Calculations on CaMnO3 (Pnma) with PBEsol, quasi-harmonic to first order yield an orientationally averaged linear TEC α at T = 300 K (GGA-PBEsol) of 8.9 ppm/°C, an average linear thermal expansion coefficient from 300 to 1000 K calculated with PBEsol of 10.7 ppm/°C, a PBEsol Grüneisen parameter γ at 300 K of 1.59 and an isochoric thermal pressure coefficient at 300 K calculated with the PBEsol functional of 5.05 MPa/K. When CaMnO3 (Pnma) is measured, the linear thermal expansion coefficient is 13.6 10⁻⁶/K (orthorhombic perovskite, powder, 298 to 973 K, in air, average from cube root of cell volume, high-temperature XRD).
Calculations on TbReCo (#74) with PBEsol, quasi-harmonic to first order yield an orientationally averaged linear TEC α at T = 300 K (GGA-PBEsol) of 6.9 ppm/°C, an average linear thermal expansion coefficient from 300 to 1000 K calculated with PBEsol of 7.0 ppm/°C, a PBEsol Grüneisen parameter γ at 300 K of 1.36 and an isochoric thermal pressure coefficient at 300 K calculated with the PBEsol functional of 3.38 MPa/K.